First-principles data

| Compound | System | Theory | Remark | Ge 3d5/2 ionization potential (IP, relative to vacuum, aligned to one experimental line) [eV] | Ge 3d5/2 BE shift from the substrate signal [eV] | ΔBE_initial(Ge 3d5/2) vs. substrate peak [eV] | Ge 3d5/2 final-state shift vs. the substrate line [eV] |
|---|---|---|---|---|---|---|---|
| SH- and H-passivated Ge(100)-2×1 (one of each per dimer, SH lining one side of the row and H the other) | surface Ge atom (bonded to S and 3 Ge; 2.1 Å below the surface's top heavy atom; one of 4 alike) | r²SCAN ΔSCF on r²SCAN+rVV10 geometries | its lab check passed, but had no case like this; a 3p hole stands in for the 3d one | 34.52 | 0.36 | 0.20 | 0.16 |
| buckled-dimer Si0.5Ge0.5(100)p(2×2) surface without adsorbates | surface Ge atom (bonded to Si and 3 Ge; 1.5 Å below the surface's top heavy atom; one of 3 alike) | r²SCAN ΔSCF on r²SCAN+rVV10 geometries | one random arrangement of the alloy; a 3p hole stands in for the 3d one | 33.81 | -0.11 | -0.04 | -0.07 |